Calculated properties

Crystal & Symmetry & System & Functional & Remark & Result \\
\hline
RhCrAs (10$\bar{1}$0) & P$\bar{6}$2m, #189 & 11.1 Å thick film & DFT-PBEsol & not the ground state & net magnetic moment μ 1.15 μB per atom \\
FeTaTe$_{2}$ & P3m1, #156 & freestanding sheet, 2 monolayers & r2SCAN+D3(BJ) & doubtful & work function φ 4.36 eV \\
MoTa$_{5}$ (010) & Cmmm, #65 & 20.8 Å thick film & DFT (LDA) & doubtful: it includes the strain energy of another functional's geometry & surface energy 2.76 J m-2 \\
Rb2TeBr6 & I4/m & S substituting for Br (1-fold site), 1 in 24 & PET-OMat-S (machine-learned potential) & - & energy of substitution 1.83 eV \\
TiTaNi2Si2 & Amm2 & (010) surface, 5.9 Å film & PET-OMat-S (machine-learned potential) & - & surface energy 2.04 J m-2 \\
Y4In2O9 & Cm & - & SevenNet-l3i5 (machine-learned potential) & doubtful: the cell and its end members may not have kept one structure & mixing energy relative to Y$_{2}$O$_{3}$ and In$_{2}$O$_{3}$ in the C2/m structure 31.52 meV/atom \\
Cd4HfSnO8 & P2/m & neutral O vacancy (next to 4 Cd and 1 Sn), 28-atom cell, from the pure elements & hybrid DFT (HSE06) & doubtful: it includes the strain energy of another functional's geometry & E$_{form}$ 3.67 eV \\
PdCs$_{2}$TeO$_{6}$ (11$\bar{2}$0) & P$\bar{3}$m1, #164 & 6.4 Å thick film & HSE12s & - & computed bandgap 4.18 eV \\
Cu$_{2}$V (101) & I4/mmm, #139 & 9.8 Å thick film & DFT (r2SCAN) & - & work function φ 4.49 eV \\
CaAl2Si2-type Mg$_{2}$BaAs$_{2}$ (11$\bar{2}$0) & - & 13.4 Å thick film & DFT (LDA) & - & VBM depth below vacuum 3.94 eV \\
johachidolite AlCaB$_{3}$O$_{7}$ & - & neutral Ca vacancy, 48-atom host supercell, chemical potentials taken from the elemental phases & hybrid DFT (HSE06) & doubtful: it includes the strain energy of another functional's geometry & E$_{form}$ 11.98 eV \\
Mo$_{2}$N$_{3}$ (010) & Cm, #8 & 8.5 Å thick film & HISS & - & computed bandgap 0.50 eV \\
V$_{6}$Ta$_{7}$ & R$\bar{3}$m, #166 & - & HSE12 & - & computed bandgap 0.00 eV \\
TlLi$_{2}$Cl$_{3}$ & - & thin film exposing the (010) face, slab thickness of about 8 Å, indexed in the ordered cell, Tl atoms nearest the surface replaced with Rb & optB88-vdW & - & VBM depth below vacuum 6.10 eV \\
MnZrBa$_{2}$O$_{6}$ & Fm$\bar{3}$m, #225 & - & DFT (r2SCAN) & not the ground state & computed bandgap 2.07 eV \\
O′3-type Na$_{3}$SbCo$_{2}$O$_{6}$ (010) & - & 13.6 Å thick film & DFT (r2SCAN) & - & mean distance to the closest neighbouring atom 2.096 Å; separation of the film's two opposite outermost atomic planes 12.66 Å; shortest interatomic contact 1.968 Å \\